First-principles data

| formula | symmetry | functional | result |
|---|---|---|---|
| Ca2SiF8 | C2/m, No. 12 | DFT (r2SCAN) | 11 component of the elastic stiffness tensor in Voigt notation 173 GPa; 12 component of the elastic stiffness tensor in Voigt notation 18.2 GPa; 13 component of the elastic stiffness tensor in Voigt notation 65.8 GPa; 22 component of the elastic stiffness tensor in Voigt notation 145 GPa; 23 component of the elastic stiffness tensor in Voigt notation 30.1 GPa; 33 component of the elastic stiffness tensor in Voigt notation 163 GPa |
| CaNi6Ga4 | P-6m2, No. 187 | DFT (r2SCAN) | 11 component of the elastic stiffness tensor in Voigt notation 198 GPa; 12 component of the elastic stiffness tensor in Voigt notation 113 GPa; 13 component of the elastic stiffness tensor in Voigt notation 107 GPa; 33 component of the elastic stiffness tensor in Voigt notation 195 GPa; 44 component of the elastic stiffness tensor in Voigt notation 60.9 GPa |
| Ca5P4 | Cmce, No. 64 | DFT (r2SCAN) | 44 component of the elastic stiffness tensor in Voigt notation 27.1 GPa; 55 component of the elastic stiffness tensor in Voigt notation 42.4 GPa; 66 component of the elastic stiffness tensor in Voigt notation 22.7 GPa |
| CaFeO2Cl | C2/m | r2SCAN+U | 46 component of the elastic stiffness tensor in Voigt notation -6.0 GPa |
| Y6As2PSe3 | C2/m, No. 12 | DFT (r2SCAN) | 11 component of the elastic stiffness tensor in Voigt notation 179 GPa; 12 component of the elastic stiffness tensor in Voigt notation 29.2 GPa; 13 component of the elastic stiffness tensor in Voigt notation 32.9 GPa; 22 component of the elastic stiffness tensor in Voigt notation 153 GPa; 23 component of the elastic stiffness tensor in Voigt notation 68.8 GPa; 33 component of the elastic stiffness tensor in Voigt notation 144 GPa |
| La3Ag4Ga4 | Immm, No. 71 | DFT (r2SCAN) | 11 component of the elastic stiffness tensor in Voigt notation 68.8 GPa; 12 component of the elastic stiffness tensor in Voigt notation 50.5 GPa; 13 component of the elastic stiffness tensor in Voigt notation 71.2 GPa; 22 component of the elastic stiffness tensor in Voigt notation 129 GPa; 23 component of the elastic stiffness tensor in Voigt notation 54.6 GPa; 33 component of the elastic stiffness tensor in Voigt notation 117 GPa |
| Sc5Ni4Pd | P4/mmm | DFT (r2SCAN) | 11 component of the elastic stiffness tensor in Voigt notation 180 GPa; 12 component of the elastic stiffness tensor in Voigt notation 84.0 GPa; 13 component of the elastic stiffness tensor in Voigt notation 87.9 GPa; 33 component of the elastic stiffness tensor in Voigt notation 180 GPa; 44 component of the elastic stiffness tensor in Voigt notation 48.7 GPa; 66 component of the elastic stiffness tensor in Voigt notation 48.6 GPa |
| LaNb6Sn6 | P6/mmm, No. 191 | DFT (r2SCAN) | 11 component of the elastic stiffness tensor in Voigt notation 238 GPa; 12 component of the elastic stiffness tensor in Voigt notation 77.9 GPa; 13 component of the elastic stiffness tensor in Voigt notation 64.3 GPa; 33 component of the elastic stiffness tensor in Voigt notation 240 GPa; 44 component of the elastic stiffness tensor in Voigt notation 78.0 GPa |